With r2SCAN, we obtain for Sn2CuLa8 [No. 2] a heat of formation of -0.4 eV per atom.
Calculations on ScKSe2 [No. 164] with r2SCAN yield a heat of formation of -1.9 eV per atom.
With SCAN+rVV10, we obtain for MgCuP [P63/mmc] (remark: doubtful: it includes the strain energy of another functional's geometry) a heat of formation of -0.5 eV per atom.
With PBEsol, we obtain for Rb2GeBr2I2 [No. 139] a heat of formation of -1.3 eV per atom.
Calculations on Fe4YbGe2 [No. 136] with rMS-RPBEl (remark: doubtful: it includes the strain energy of another functional's geometry) yield a heat of formation of -0.2 eV per atom.
Calculations on Sr2La6LiMg3 [I4mm] with mBEEF (remark: doubtful: it includes the strain energy of another functional's geometry) yield a heat of formation of 0.0 eV per atom.
With MACE-MPA-0 (machine-learned potential), we obtain for SnTi3Sc2Na2O12 [No. 146] a heat of formation of -2.9 eV per atom.
With revTPSS, we obtain for AgSn4 [Ccce] (remark: doubtful: it includes the strain energy of another functional's geometry) a heat of formation of -0.1 eV per atom.
With SG4, we obtain for Cu3Ir [No. 129] (remark: doubtful: it includes the strain energy of another functional's geometry) a heat of formation of 0.0 eV per atom.
Calculations on Zn2CdTe3 [No. 36] with r2SCAN yield a heat of formation of -0.6 eV per atom.
Calculations on ordered Zn0.5Cd0.5SnSb2 [No. 82] with r2SCAN yield a heat of formation of -0.1 eV per atom.
Calculations on FeIr4Zn [P4/mmm] with MACE-MPA-0 (machine-learned potential) (remark: not the ground state) yield a heat of formation of 0.0 eV per atom.
Calculations on Hf6Co4Si3Ge3 [Amm2] with HSE06 yield a heat of formation of -0.6 eV per atom.
Calculations on PdV2S2Se4 [C2/m] with optPBE-vdW (remark: doubtful: it includes the strain energy of another functional's geometry) yield a heat of formation of -0.6 eV per atom.
With OFR2, we obtain for AuBaSbSe3 [No. 11] (remark: doubtful: it includes the strain energy of another functional's geometry) a heat of formation of -0.8 eV per atom.
With vdW-DF-cx, we obtain for TiV2Ru [F-43m] (remark: doubtful: it includes the strain energy of another functional's geometry) a heat of formation of -0.3 eV per atom.
With HSE06, we obtain for La2STe2 [No. 36] a heat of formation of -2.0 eV per atom.
With WC, we obtain for Cs2Li3I5 [C2/m] (remark: doubtful: it includes the strain energy of another functional's geometry) a heat of formation of -1.5 eV per atom.
Calculations on SnInTe [No. 166] with rev-vdW-DF2 yield a heat of formation of -0.2 eV per atom.
Calculations on In6AuAg2Ni3Pd3 [No. 146] with LDA (remark: doubtful: it includes the strain energy of another functional's geometry) yield a heat of formation of -0.3 eV per atom.
Calculations on Ru5V4Zr [No. 123] with r2SCAN yield a heat of formation of -0.4 eV per atom.
With PBEsol, we obtain for Ga2CuLiSe4 [No. 121] a heat of formation of -0.6 eV per atom.
With MACE-MPA-0 (machine-learned potential), we obtain for ordered Cu2Si0.5Ge0.5S3 [No. 1] a heat of formation of -0.4 eV per atom.
Calculations on Nb2WMo [Fm-3m] with SevenNet-0 (machine-learned potential) yield a heat of formation of -0.2 eV per atom.